Simulation summary

| crystal | symmetry | theory | density ρ [g/cc] | decomposition energy (negative if stable) [meV per atom] | cohesive energy E_c [eV atom⁻¹] | density of states at the Fermi energy [per eV per atom] |
|---|---|---|---|---|---|---|
| Nb-Cr-Co compound NbCrCo2 | #63 | r2SCAN | 8.26 | 43 | 4.86 | 0.65 |
| FeRh3Bi12 | R-3 | r2SCAN+rVV10 | 10.64 | 72 | 3.37 | 0.17 |